Simulation summary

r2SCAN meta-GGA predicts that nitrogen-site phosphorus (4-fold site) in monoclinic Ba5TaN4F2 in No. 8 (1 in 12) has a substitution energy of 0.20 eV.

SevenNet-0 (machine-learned potential) predicts that zirconium-site titanium (site 2 of 2) in monoclinic Zr2Ta2WC5 in No. 8 (1 in 6) has a substitution energy of 0.03 eV.

HSE06 hybrid DFT gives arsenic-site sulfur (site 1 of 2) in monoclinic B4PAs2Sb in No. 8 (1 in 12) a substitution energy of 1.90 eV.

DFT (PBEsol) gives antimony-site bismuth (3-fold site) in monoclinic Ra3Mg2Sb4 in No. 12 (1 in 16) a substitution energy of 0.30 eV.

PET-OMAD-S (machine-learned potential) gives Ge substituting for Ga (site 1 of 2) in Ga3AlN2P2 in Amm2 (1 in 18) a substitution energy of 0.62 eV.

r2SCAN meta-GGA gives niobium-site vanadium (site 1 of 3) in trigonal Nb3MoAl2C2 in No. 156 (1 in 12) a substitution energy of 0.24 eV.

r2SCAN meta-GGA predicts that selenium-site antimony (next to 3 Cd and 1 Mg) in tetragonal MgCd6ZnSe8 in No. 111 (1 in 16) (remark: doubtful) has a substitution energy of 2.64 eV.

MS0 gives Cl substituting for S in In4Se3S in P63mc (1 in 6) (remark: doubtful: it includes the strain energy of another functional's geometry) a substitution energy of 0.94 eV.

DFT-LDA predicts that silicon-site aluminum (site 4 of 7) in trigonal GeSi7C7Sn in No. 156 (1 in 21) (remark: doubtful: it includes the strain energy of another functional's geometry) has a substitution energy of -1.29 eV.

PET-OMAD-S+D3(BJ) (machine-learned potential) gives tellurium-site bromine in monoclinic Cu2CdSiS2Te2 in No. 5 (1 in 8) a substitution energy of -0.05 eV.

TM predicts that zirconium-site antimony (next to 6 S) in trigonal Zr3S3Se2Te in No. 156 (1 in 12) (remark: doubtful: it includes the strain energy of another functional's geometry) has a substitution energy of 4.15 eV.

N12 predicts that platinum-site antimony in a sheet of HfSnPtS6 (1 in 4) (remark: doubtful: it includes the strain energy of another functional's geometry) has a substitution energy of 0.58 eV.

r2SCAN meta-GGA gives aluminum-site thallium in cubic ZrIrNiAl in No. 216 (1 in 8) a substitution energy of 2.12 eV.

optB88-vdW predicts that sulfur-site iodine (next to 3 Mo) in orthorhombic NbMo3S4Se4 in No. 25 (1 in 16) (remark: doubtful: it includes the strain energy of another functional's geometry) has a substitution energy of 0.94 eV.

SevenNet-l3i5 (machine-learned potential) gives tellurium-site selenium in tetragonal RbK2TeH in No. 123 (1 in 8) a substitution energy of -0.10 eV.

r2SCAN meta-GGA gives Cd substituting for Ti (next to 10 Pd and 4 Ti) in Ti3Pd5 in P4/mmm (1 in 12) a substitution energy of 1.36 eV.

r2SCAN meta-GGA predicts that selenium-site phosphorus in rhombohedral ordered PbSe0.5Te0.5 in No. 160 (1 in 7) has a substitution energy of 2.11 eV.

r2SCAN-L predicts that nickel-site aluminum in tetragonal HfNi2Si2 in No. 139 (1 in 10) (remark: doubtful: it includes the strain energy of another functional's geometry) has a substitution energy of 0.96 eV.

vdW-DF2 gives aluminum-site germanium in rhombohedral MgAu4Zn2Al in No. 166 (1 in 4) (remark: doubtful: it includes the strain energy of another functional's geometry) a substitution energy of 1.09 eV.

r2SCAN meta-GGA predicts that oxygen-site nitrogen (site 8 of 8) in monoclinic MgZn3W4O16 in No. 3 (1 in 32) has a substitution energy of 4.92 eV.

PET-MAD-S 1.6 (machine-learned potential) predicts that tantalum-site titanium (site 3 of 3) in rhombohedral Ta5NbN3 in No. 146 (1 in 20) has a substitution energy of -0.98 eV.

r2SCAN+D3(BJ)-ATM gives zinc-site lithium in trigonal Sr3Cu2Zn2Sb4 in No. 164 (1 in 6) (remark: doubtful) a substitution energy of -0.91 eV.

DFT (PBEsol) gives nitrogen-site boron (site 5 of 5) in orthorhombic Hf6Zr2CN7 in No. 47 (1 in 14) a substitution energy of 2.18 eV.

r2SCAN+rVV10 predicts that Zn substituting for Ga in Mo3GaSe3 in P63/m (1 in 4) (remark: doubtful) has a substitution energy of 0.52 eV.